crystal & symmetry & case & theory & remark & result \\
\hline
tetragonal barium titanate & #99 & Ba-site Sr, substitution level 1/8 & HSE & doubtful: it includes the strain energy of another functional's geometry & substitution energy -0.14 eV \\
Sc3Sn & Pm-3m & (111) surface, 10.3 Å film & rev-vdW-DF2 & doubtful: it includes the strain energy of another functional's geometry & surface energy 1.24 J/m² \\
NbSn(001) & #63 & d$_{slab}$ = 11.1 Å & HSE & - & density of states within about 0.2 eV of the Fermi level 0.394 states/eV per atom \\
Ga$_{5}$AlAs$_{6}$ & #157 & neutral As vacancy (site 1 of 3), 36-atom supercell, referenced to the pure elements & HSE & doubtful: it includes the strain energy of another functional's geometry & formation energy 3.91 eV \\
Al$_{5}$As$_{3}$Sb$_{2}$(010) & #8 & d$_{slab}$ = 4.2 Å & PBEsol+D3 & doubtful: it includes the strain energy of another functional's geometry & surface energy 0.71 J/m² \\
BaMn2Sn2 & I4/mmm & neutral Sn-on-Mn antisite, 25-atom cell, from the pure elements & GGA-PBEsol & - & formation energy -0.11 eV \\
SrCuGa$_{2}$Al & #119 & - & GGA-PBEsol & - & volume 19.2 Å³ per atom \\
ZrMnZn4 & F-43m & - & LDA & - & longitudinal speed of sound in a polycrystal 5.531 km/s; transverse speed of sound in a polycrystal 3.117 km/s; elastic Debye temperature 431.9 K \\
LaYPdCu & #216 & - & LDA & doubtful: it includes the strain energy of another functional's geometry & formation energy -0.40 eV per atom \\
Ge$_{6}$SnSe$_{8}$ & - & neutral Ge vacancy in a sheet, 30 atoms/cell & LDA & - & ionization energy 5.40 eV \\
Ba$_{4}$TeI$_{4}$ & #12 & - & BLYP & - & density of states within about 0.2 eV of the Fermi level 0.484 states/eV per atom \\
TiSnS$_{2}$Se$_{2}$ & #156 & Se-site P (site 3 of 4), substitution level 1/16 & rVV10 & doubtful: the moment doesn't fit the electron count, so bands are partly filled on this k-mesh & net spin moment of the cell 0.778 μB; largest spin moment on one atom 0.134 μB \\